Calculated properties

formula	theory	remark	result
junction between β-(Al0.25Ga0.75)2O3 and β-Al0.75In0.25GaO3 grown on β-(Al0.25Ga0.75)2O3(010)	a dielectric-dependent hybrid with spin–orbit coupling	this method failed a lab check: barrier for holes	VBO (first layer − the second layer) 0.00410 eV
orthorhombic Sc2Se3(001) on a tetragonal Ca4As2O(001) substrate	r2SCAN+rVV10 with HSE06 band edges	-	VBO (film − the substrate) -0.585 eV; CBO (film − the substrate) -1.20 eV